Calculated properties

Formula	Space group	Case	Method	Result
MoCr	-	(010) film, about 11 Å thick ({110} on the underlying cubic axes)	SOGGA	DOS near EF (about ±0.2 eV) 0.946 states/eV per atom
(112̄0)-oriented CoNi₄Cu₃ surface	P3m1	6.2 Å film	DFT-r2SCAN	DOS near EF (about ±0.2 eV) 0.866 states/eV per atom; spin polarization near the Fermi level -70.49 %; largest local magnetic moment (spin contribution) 2.095 μ_B